Ga3PtCe (I4mm) | DFT-r2SCAN | principal component of the electric field gradient at the platinum site: -1.44 ×10²¹ V/m² | electric field gradient asymmetry η at the platinum nucleus: 0.44
AlIrRh2 (I4/mmm) | DFT-r2SCAN | principal component of the electric field gradient at the iridium site: -2.16 ×10²¹ V/m² | electric field gradient asymmetry η at the iridium nucleus: 0.00 | magnitude of the Ir quadrupole coupling constant: 42.6 MHz | highest Ir NQR frequency: 21.3 MHz
Cu2USi2 (I4/mmm) | DFT-r2SCAN | principal component of the electric field gradient at the copper site: -1.44 ×10²¹ V/m² | electric field gradient asymmetry η at the copper nucleus: 0.00 | magnitude of the Cu quadrupole coupling constant: 7.66 MHz | highest Cu NQR frequency: 3.83 MHz | principal component of the electric field gradient at the silicon site: 2.77 ×10²¹ V/m² | electric field gradient asymmetry η at the silicon nucleus: 0.00
VAu2 (Immm) | DFT-r2SCAN | principal component of the electric field gradient at the gold site: -14.7 ×10²¹ V/m² | electric field gradient asymmetry η at the gold nucleus: 0.16
PdIrSr2N (P4/mmm) | DFT-r2SCAN | principal component of the electric field gradient at the iridium site: -63.1 ×10²¹ V/m² | electric field gradient asymmetry η at the iridium nucleus: 0.00
Ir2ZrHfLa (I-4m2) | DFT-r2SCAN | principal component of the electric field gradient at the iridium site: -20.3 ×10²¹ V/m² | electric field gradient asymmetry η at the iridium nucleus: 0.12 | magnitude of the Ir quadrupole coupling constant: 400 MHz | highest Ir NQR frequency: 201 MHz
Sc2IrGa3 (Fmmm) | DFT-r2SCAN | principal component of the electric field gradient at the iridium site: 34.8 ×10²¹ V/m² | electric field gradient asymmetry η at the iridium nucleus: 0.05 | magnitude of the Ir quadrupole coupling constant: 686 MHz | highest Ir NQR frequency: 343 MHz
Pt3IrGe4 (Pm) | DFT-r2SCAN | principal component of the electric field gradient at the iridium site: -6.09 ×10²¹ V/m² | electric field gradient asymmetry η at the iridium nucleus: 0.86 | magnitude of the Ir quadrupole coupling constant: 120 MHz | highest Ir NQR frequency: 67.0 MHz
PtIrRh (I4mm) | DFT-r2SCAN | principal component of the electric field gradient at the iridium site: 0.69 ×10²¹ V/m² | electric field gradient asymmetry η at the iridium nucleus: 0.00 | magnitude of the Ir quadrupole coupling constant: 13.7 MHz | highest Ir NQR frequency: 6.84 MHz
TlHgIrCl6 (P312) | r2SCAN+rVV10 | principal component of the electric field gradient at the mercury site: 9.58 ×10²¹ V/m² | electric field gradient asymmetry η at the mercury nucleus: 0.00 | magnitude of the Hg quadrupole coupling constant: 89.7 MHz | highest Hg NQR frequency: 44.8 MHz
AlPtMn (P6_3/mmc) | DFT-r2SCAN | principal component of the electric field gradient at the platinum site: 22.8 ×10²¹ V/m² | electric field gradient asymmetry η at the platinum nucleus: 0.00
PtPd3Ca4 (P4/mmm) | DFT-r2SCAN | principal component of the electric field gradient at the platinum site: -0.10 ×10²¹ V/m² | electric field gradient asymmetry η at the platinum nucleus: 0.00
TiPd3Pt4 (I4/mmm) | DFT-r2SCAN | principal component of the electric field gradient at the platinum site: -5.56 ×10²¹ V/m² | electric field gradient asymmetry η at the platinum nucleus: 0.04
ZnIr2Mg3Y3 (P-62m) | DFT-r2SCAN | principal component of the electric field gradient at the iridium site: 15.0 ×10²¹ V/m² | electric field gradient asymmetry η at the iridium nucleus: 0.00 | magnitude of the Ir quadrupole coupling constant: 295 MHz | highest Ir NQR frequency: 148 MHz
Zn3IrCa2 (R-3m) | DFT-r2SCAN | principal component of the electric field gradient at the iridium site: -2.41 ×10²¹ V/m² | electric field gradient asymmetry η at the iridium nucleus: 0.00
GaIrNiHf (I-4m2) | DFT-r2SCAN | principal component of the electric field gradient at the iridium site: -12.1 ×10²¹ V/m² | electric field gradient asymmetry η at the iridium nucleus: 0.00 | magnitude of the Ir quadrupole coupling constant: 239 MHz | highest Ir NQR frequency: 120 MHz